According to DFT (r2SCAN), SrZnIn6 (#123) has a volume per atom of 27.1 A^3/atom.